First-principles data

alpha-Li₃N, (0001)-plane biaxial strain: +2%, cell clamped out of plane by DFT-PBEsol -> ΔE vs. the undeformed cell 4.029 meV atom⁻¹, average in-plane stress (tensile positive) 2.843 GPa
CuV₃O₈ (C2/m, #12), (010) plane strained biaxially by +1% by DFT-PBEsol (remark: doubtful) -> ΔE vs. the undeformed cell 0.569 meV atom⁻¹, average in-plane stress (tensile positive) 0.735 GPa
TaCu5 (P-62m), +3% uniaxial strain along [0001] by ADP (force field) (remark: doubtful: it relaxed to a cell whose proportions differ from the given one's by over 8%) -> ΔE vs. the undeformed cell 4.811 meV atom⁻¹, uniaxial normal stress (compression negative) 3.621 GPa
Bi2GeO5 (Cmc21), +3% biaxial strain in the (001) plane by DFT-PBEsol -> ΔE vs. the undeformed cell 13.34 meV atom⁻¹, average in-plane stress (tensile positive) 4.814 GPa
TeSe₃O (P1, #1), +1.5% [010] uniaxial strain by DFT-PBEsol -> ΔE vs. the undeformed cell 0.527 meV atom⁻¹, uniaxial normal stress (compression negative) 0.517 GPa
Ni₄Cu₃Zn (I4/mmm, #139), (100) plane strained biaxially by -2.4% by DFT-r2SCAN -> ΔE vs. the undeformed cell 16.28 meV atom⁻¹, average in-plane stress (tensile positive) -10.28 GPa
ZrSnS₄ (P4̄m2, #115), -1% [001] uniaxial strain by PET-MAD-S 1.6+D3(BJ) (machine-learned potential) -> ΔE vs. the undeformed cell 0.386 meV atom⁻¹, uniaxial normal stress (compression negative) -0.516 GPa
defect chalcopyrite CdAl₂Se₄, (001) plane strained biaxially by +0.8% by SevenNet-0+D3(BJ) (machine-learned potential) -> ΔE vs. the undeformed cell 0.417 meV atom⁻¹, average in-plane stress (tensile positive) 0.328 GPa
C₁₀H₇N₃ (P1̄, #2), (010) plane strained biaxially by +1.2% by PET-MAD-S 1.6+D3(BJ) (machine-learned potential) -> ΔE vs. the undeformed cell 0.145 meV atom⁻¹, average in-plane stress (tensile positive) 0.220 GPa
Ga₃B₃As₄Sb₂ (P3m1, #156), (0001)-plane biaxial strain: -3.6%, cell clamped out of plane by DFT-r2SCAN -> ΔE vs. the undeformed cell 34.51 meV atom⁻¹, average in-plane stress (tensile positive) -7.537 GPa
Ca₂PtRhSi₂ (P2₁/m, #11), (001) plane strained biaxially by +0.75% by PET-OMat-S (machine-learned potential) -> ΔE vs. the undeformed cell 0.849 meV atom⁻¹, average in-plane stress (tensile positive) 0.869 GPa
Bi2Sb2STe5 (R3m), -1% uniaxial strain along [11-20] by PET-OMat-S+D3(BJ) (machine-learned potential) -> ΔE vs. the undeformed cell 0.350 meV atom⁻¹, uniaxial normal stress (compression negative) -0.371 GPa
SrCaAu₂Ga₂ (P3̄m1, #164), -1% [0001] uniaxial strain by DFT-PBEsol -> ΔE vs. the undeformed cell 0.229 meV atom⁻¹, uniaxial normal stress (compression negative) -0.458 GPa
ilmenite-type ZnSiO3 (R-3), +3.6% uniaxial strain along [0001], other dimensions held by rigid-ion Morse (force field) -> ΔE vs. the undeformed cell 12.89 meV atom⁻¹, uniaxial normal stress (compression negative) 12.19 GPa
SnGe₃Se₃Te (Amm2, #38), (100) plane strained biaxially by -1% by DFT-PBEsol -> ΔE vs. the undeformed cell 1.656 meV atom⁻¹, average in-plane stress (tensile positive) -1.051 GPa
PtPdSi₂ (P2₁/m, #11), (100) plane strained biaxially by -3% by MACE-MPA-0 (machine-learned potential) -> ΔE vs. the undeformed cell 24.71 meV atom⁻¹, average in-plane stress (tensile positive) -9.059 GPa
BaCaTi₂O₆ (Amm2, #38), (010)-plane biaxial strain: +3%, cell clamped out of plane by MACE-MPA-0 (machine-learned potential) -> ΔE vs. the undeformed cell 18.91 meV atom⁻¹, average in-plane stress (tensile positive) 7.189 GPa
Ti₇CoCu₈ (Pmm2, #25), -3% [001] uniaxial strain by MACE-MPA-0 (machine-learned potential) -> ΔE vs. the undeformed cell 4.608 meV atom⁻¹, uniaxial normal stress (compression negative) -3.780 GPa
ordered Ge₀.₃₇₅Sn₀.₃₇₅Si₀.₂₅ (Cm, #8), (001) plane strained biaxially by +1.5% by DFT-PBEsol -> ΔE vs. the undeformed cell 3.423 meV atom⁻¹, average in-plane stress (tensile positive) 1.440 GPa
Ta₇Mo (P4/mmm, #123), (001) plane strained biaxially by +1% by SevenNet-0 (machine-learned potential) -> ΔE vs. the undeformed cell 1.477 meV atom⁻¹, average in-plane stress (tensile positive) 1.295 GPa
AlAgF₆ (R3̄, #148), -1% [0001] uniaxial strain by AM05 -> ΔE vs. the undeformed cell 0.151 meV atom⁻¹, uniaxial normal stress (compression negative) -0.446 GPa
MgGeO₃ (P2₁/m, #11), +1.5% [010] uniaxial strain by MACE-MPA-0+D3(BJ) (machine-learned potential) -> ΔE vs. the undeformed cell 2.147 meV atom⁻¹, uniaxial normal stress (compression negative) 3.707 GPa
Hf2Ge (I4/mcm), +1.6% biaxial strain in the (110) plane by r²SCAN+SOC -> ΔE vs. the undeformed cell 8.536 meV atom⁻¹, average in-plane stress (tensile positive) 4.338 GPa
MgTiAg₄ (Cmmm, #65), +1.5% [100] uniaxial strain by EAM (force field) -> ΔE vs. the undeformed cell 0.832 meV atom⁻¹, uniaxial normal stress (compression negative) 1.008 GPa
NbAs2 (C2/m), -3% biaxial strain in the (100) plane, other dimensions held by SOGGA -> ΔE vs. the undeformed cell 35.01 meV atom⁻¹, average in-plane stress (tensile positive) -11.08 GPa
AuAg₈ (I4/mmm, #139), (001)-plane biaxial strain: +1.5%, cell clamped out of plane by EAM (force field) -> ΔE vs. the undeformed cell 4.946 meV atom⁻¹, average in-plane stress (tensile positive) 2.969 GPa
PtZr₃S₆Se₂ (R3̄m, #166), -1.6% [0001] uniaxial strain by DFT-r2SCAN -> ΔE vs. the undeformed cell 1.448 meV atom⁻¹, uniaxial normal stress (compression negative) -1.178 GPa
C₆H₂B₂Cl₂Se₄ (P1̄, #2), (001) plane strained biaxially by -1% by PET-OMAD-S+D3(BJ) (machine-learned potential) -> ΔE vs. the undeformed cell 0.269 meV atom⁻¹, average in-plane stress (tensile positive) -0.208 GPa
Mo₂VSi₂ (P4/mbm, #127), (001) plane strained biaxially by -1.2% by PET-MAD-S 1.6 (machine-learned potential) -> ΔE vs. the undeformed cell 4.095 meV atom⁻¹, average in-plane stress (tensile positive) -4.073 GPa
RhSn₂ (I4/mcm, #140), (001)-plane biaxial strain: +2%, cell clamped out of plane by DFT-r2SCAN (remark: doubtful) -> ΔE vs. the undeformed cell 13.10 meV atom⁻¹
La2AsN (P4/mmm), +1.2% uniaxial strain along [110] by r²SCAN+D3(BJ) -> ΔE vs. the undeformed cell 1.791 meV atom⁻¹, uniaxial normal stress (compression negative) 1.986 GPa
LaRuPbSi (P2₁/m, #11), +1% [010] uniaxial strain by PET-OMat-S (machine-learned potential) -> ΔE vs. the undeformed cell 0.803 meV atom⁻¹, uniaxial normal stress (compression negative) 1.096 GPa